Task: estimate the r2SCAN result for polar orthorhombic Hf$_{0.75}$Zr$_{0.25}$O$_{2}$ (space group 29) with cation-site Sc at 6.25% and compensating O vacancies on 1.56% of the O sublattice (stress-free, one quasi-random Hf23Zr7Sc2O63 cell, uniform polarization reversal with the polar and spacer layers swapping roles) (remark: not checked against measurements; another path to the same state is lower).
Answer: ferroelectric switching energy barrier 76.6 meV per formula unit

Q: What does harmonic transition-state theory on r2SCAN+rVV10//rev-vdW-DF2 give for the reaction Al(CH3)F2* → Al(CH3)F* + F* on Pt(111) (remark: the same calculation in rev-vdW-DF2 missed its lab check on barriers)?
A: The log10 γ at 300 °C, γ = reaction probability per gas-surface collision is 0.0.

Q: What does r2SCAN on r2SCAN+rVV10 geometries give for the reaction Ti-O + H2 → Ti-H + H-O of one molecule with one Ti-O bond in a-SrTiO$_{3}$ (at one 1.79 Å bond picked for a low transition state, with the attacked Ti bonded to 5 O, and the leaving O to 1 Ti and 3 Sr at angles of 108°, 119° and 131° to the bond) (remark: barely checked against measurements; a learned potential made the glass; other bonds change too; probably about 0.2 eV too low, to judge by coupled cluster on molecules; the search is unsure in glasses with a metal; reducing the cations instead may be far more favourable; includes the molecule's move from another atom, where it may react more easily; the attacked bond doesn't fully break)?
A: The energy barrier relative to the most stable pre-reaction complex at the bond is 0.42 eV.

Task: estimate the r2SCAN result for a Ga atom (neighbours O at 1.85, 1.87, 1.87 and 1.90 Å; nearest metal Ga at 3.09 Å; 2.34 Å from the defect) at an O vacancy (charge +2; the missing O was bonded to 1 In and 2 Ga; nearest metals Ga at 2.0 Å, Ga at 2.3 Å, In at 2.5 Å, Ga at 2.9 Å and Ga at 3.1 Å) in amorphous oxide of In and Ga in the atomic ratio 1:2 (remark: not checked against measurements; a learned potential made the glass; without the cell's charged background, about 0.2 eV higher per unit of positive charge; with the core hole its sign may differ).
Answer: initial-state Ga 1s core-level binding energy shift relative to the Ga average in the defect-free film 0.58 eV and defect-induced initial-state shift in the Ga 1s binding energy of the same atom 0.65 eV

Task: estimate the r2SCAN on r2SCAN+rVV10 geometries result for a C atom (bonded to H, O and 2 C; one of 4 alike) of intact adsorbed Ti(OiPr)4 on pristine C54 TiSi$_{2}$(001) (coverage 0.64 per nm²) (remark: the thin slab distorts; the surface is metastable, as it has a lower form).
Answer: net Bader charge of the carbon atom in the ground state 0.50 e, atoms-in-molecules (AIM) charge on C with the core vacancy present and its charge counted -0.60 e, ΔN$_{Bader}$ of the adsorbate (core-hole state minus ground state, overestimates charge transfer) 0.56 and max–min spread in initial-state C 1s chemical shifts among like atoms 0.06 eV

Task: estimate the r2SCAN on HSE06 geometries result for vanadium incorporated on the Si sublattice paired with the F interstitial in 4H-SiC (4H polytype, charge -2, spin 1, on the hexagonal site of Si, about Cs symmetry, nucleus: C with 3 Si at 1.83 to 1.84 Å and 1 V at 2.03 Å, 2.03 Å from the atom with the most spin) (remark: in a test radical the isotropic part was over 25% off the all-electron value).
Answer: A$_{iso}$(¹³C) -9.77 MHz and dipolar ¹³C hyperfine coupling constant T (A∥ = a$_{iso}$ + 2T) 0.96 MHz

Q: What does RPBE at r2SCAN's lattice give for the C$_\text{O}$-Sc$_\text{Hf}$ associate in ferroelectric orthorhombic HfO$_{2}$ (charge +2, at a 3-fold site of O, C1 symmetry)?
A: The mean C–O distance (defect C to 2 O neighbours) is 1.411 Å.

Task: estimate the ωB97X-D3(BJ) result for the gas-phase ligand exchange CoCp2 + Al(CH3)3 → Co(CH3)Cp + Al(CH3)2Cp.
Answer: entropy of reaction at 298 K and 1 bar 36.6 J/(mol K) and change in zero-point energy on reaction 1.4 kJ mol⁻¹

Q: What does binary-encounter-Bethe (BEB) theory on G0W0 levels//ωB97X-D3(BJ) give for gaseous VI2 (name: vanadium diiodide) (remark: not checked against measurements)?
A: The electron-impact total ionization cross section (TICS) at 70 eV is 14.5 Å², the electron-impact total ionization cross section (TICS) at 100 eV is 13.4 Å², the electron-impact total ionization cross section (TICS) at 200 eV is 10.1 Å², the electron-impact total ionization cross section (TICS) at 500 eV is 5.74 Å² and the electron-impact total ionization cross section (TICS) at 1000 eV is 3.44 Å².

Task: estimate the r2SCAN result for an intact Si–O bond close to the interface of SiO$_{2}$ on Si$_{0.5}$Ge$_{0.5}$(001) strained to the Si lattice (0.6 Å into the Si0.5Ge0.5 from interface 1, total charge 0, reaction: Si-O + NH3 → Si-NH2 + H-O) (remark: one path at one site in one model; the bonds that change differ from those named; more than one step, with one saddle converged; not checked against measurements).
Answer: ΔE‡ (forward) 1.76 eV and activation energy for the reverse reaction, E$_{a}$,r 0.25 eV

Q: What does ωB97M-V/SMD//B3LYP-D4 give for Ge–Si bond oxidation in Ge(SiH$_{3}$)(OH)$_{2}$-SiH$_{3}$ (SiGe cluster model) by aqueous H$_{2}$O$_{2}$ (no further explicit waters, etchant at 1 mol/L, multistep oxidation) (remark: this method missed its lab check)?
A: The reactant complex (RC) electronic energy relative to infinitely separated reactants is -27.0 kJ mol⁻¹, the electronic energy of the first transition state (Ge–O bond formation with hydrogen transfer) with respect to the isolated reactants is 61.9 kJ mol⁻¹, the electronic energy of INT1 (adduct) relative to the isolated reactants is 39.7 kJ mol⁻¹, the electronic energy of the second transition state relative to the separated reactants (Si-O forms and Ge-O breaks) is 56.1 kJ/mol, the electronic energy of the second intermediate relative to the separated reactants (with the bond whole) is 41.4 kJ/mol and the electronic energy of TS3 (Ge-Si bond cleavage) relative to the separated reactants is 55.0 kJ mol⁻¹.

Task: estimate the optB86b-vdW on r2SCAN geometries result for interstitial Ir diffusion in ZrB$_{2}$ (P6/mmm) (remark: not checked against measurements; may not be converged with the cell's size).
Answer: dissolution energy of Ir at the rate-limiting saddle point (reference: bulk iridium) 11.34 eV